Computed values

Within r2SCAN + spin-orbit coupling, free holes in Bi3ScO7 (C2221, no. 20) (remark: The undoped crystal's own electrons and holes change the coefficient by 10 μV/K or more up to 10²⁰ per cm³ at 300 K, up to 10²¹ at 600 K and up to 10²¹ at 900 K, and the second set's often at heavier doping and lower temperature too. Those values, of which some even have their sign reversed, hang on the overlap, and on giving electrons and holes the same relaxation time. r2SCAN can close a real gap. HSE06 gives these bands a gap of 0.12 eV) is found to have a Seebeck coefficient at 600 K and a carrier concentration of 1e+18 cm⁻³ of -40 μV/K, a Seebeck coefficient at 600 K and a carrier concentration of 1e+19 cm⁻³ of -38 μV/K, a Seebeck coefficient at 600 K and a carrier concentration of 1e+20 cm⁻³ of -12 μV/K and a Seebeck coefficient at 600 K and a carrier concentration of 1e+21 cm⁻³ of 95 μV/K.
Holes in Sr3Si2B6O16 (P-1) was studied in HSE06 + spin-orbit coupling (remark: The holes are so heavy that they may hop rather than move in bands, which the calculation assumes), where its Seebeck coefficient at 600 K and a carrier concentration of 1e+18 cm⁻³ equals 807 μV/K, its Seebeck coefficient at 600 K and a carrier concentration of 1e+19 cm⁻³ equals 609 μV/K, its Seebeck coefficient at 600 K and a carrier concentration of 1e+20 cm⁻³ equals 410 μV/K and its Seebeck coefficient at 600 K and a carrier concentration of 1e+21 cm⁻³ equals 211 μV/K.